Simulation summary

| Formula | Symmetry | System | Method | Remark | Result |
|---|---|---|---|---|---|
| a-Al32La8O60 | - | - | r2SCAN+U with HSE06's shift | a learned potential made the glass | theoretical Tauc bandgap Eg 5.897 eV; refractive index (633 nm) 1.760 |
| NiAuSn | Pnma, no. 62 | Mössbauer hyperfine parameters of 197Au | r²SCAN | - | QS(Au) -2.91 mm/s; electric field gradient Vzz at Au -25.1 ×10²¹ V/m²; asymmetry parameter of the electric field gradient at Au 0.76 |